Computed values

[DFT (r2SCAN)] B₄Mo₂Ti₃W [Amm2], neutral V_B (site 1 of 3), 30-atom cell: largest host-atom relaxation distance = 0.071 Å
[DFT (r2SCAN)] SrYAgSe3 [P21/m]: directionally averaged hole effective mass (harmonic mean) = 0.663 m₀
[r2SCAN+rVV10] gamma-Cl₃CsPb, neutral V_Cl (site 1 of 2), 40-atom cell, from the pure elements (remark: doubtful): defect formation energy = 3.67 eV
[HSEsol] CaF₄Mg, slab model of the (001) surface, about 8 Å thick (on the ordered crystal's own axes), with Br for the outermost F: theoretical direct band gap = 5.798 eV
[hybrid DFT (HSE06)] MoPt₂Se₈V [P2], neutral v_Pt (site 1 of 2), 24-atom cell: total spin moment per cell = 0.000 Bohr magnetons
[r2SCAN+SOC] In₂Pt₉W [P4/mmm], Zn_Pt (site 1 of 4), 11.1% Zn: N(E) within ~0.4 eV of E_F = 0.615 states/eV per atom
[PET-OMat-S+D3(BJ) (machine-learned potential)] layered LiNbO₂, Ce_Nb, 1 in 8: substitution energy E_sub = 1.08 eV
[hybrid DFT (HSE06)] CaFeO2Cl [C2/m], (100) surface, 14.1 Å film (remark: not the ground state; doubtful: it includes the strain energy of another functional's geometry): surface energy per unit area = 0.81 J/m2
[PBEsol+D3] LaBiO2Se [P21/m], (010) surface, 8.1 Å film: ionization potential (IP) = 4.20 eV
[hybrid DFT (HSE06)] F₆HfLi₂ [P-31m]: theoretical width of the largest electronic gap close to E_F = 9.923 eV, theoretical energy gap between occupied and unoccupied states = 9.923 eV
[LAK] Rb₂S₄Sn₂Sr [C2/m] (remark: doubtful: it includes the strain energy of another functional's geometry): formation energy = -1.27 eV atom⁻¹
[hybrid DFT (HSE06)] GaInTi₂ [P4/mmm], (110) slab, 8.1 Å film: theoretical E_gap = 0.00 eV